Hf2Nb3V3S12 (P1) was studied in hybrid DFT (HSE06), where its mean distance from V to its 9 nearest neighbours equals 2.640 Å.